Computed values

| Crystal | Case | Method | Remark | Quadrupole coupling C_Q of ⁷¹Ga [MHz] |
|---|---|---|---|---|
| amorphous InGaZnO4 with a low mass density of 4.75 g cm⁻³ | Ga atom (bonded to 4 O; 3.63 Å from the defect) at interstitial H (charge +1; as a hydroxyl; nearest metals In at 2.5 Å, In at 2.5 Å, Zn at 2.6 Å, In at 2.7 Å and In at 2.7 Å) | LAK on r2SCAN geometries | such values missed their lab check; a learned potential made the glass | 21.3 |